DFT results

| compound | symmetry | case | theory | remark | result |
|---|---|---|---|---|---|
| InGa2Al2As5 | R3m | - | HSEsol | - | calculated largest eigenvalue gap in the neighborhood of the Fermi level 1.139 eV; calculated HOMO-LUMO gap 1.139 eV |
| hafnia | P4_2/nmc | (100) surface plane, 5.4 Å thick | RPBE | doubtful: it includes the strain energy of another functional's geometry | surface formation energy 1.51 J/m^2 |
| ZnAuGe2 | Pmn2_1 | - | PBE | - | E_form 0.10 eV per atom |
| LaYAg2W4O16 | C2 | - | PBE | doubtful: it includes the strain energy of another functional's geometry | E_form -2.23 eV per atom |